When K$_{2}$TaNbO$_{6}$ (space group Imm2, no. 44) is calculated with r²SCAN (remark: doubtful: the cell and its end members may not have kept one structure), the energy relative to the composition-weighted average of KNbO$_{3}$ and KTaO$_{3}$ in their Amm2 forms is 2.833 meV/atom.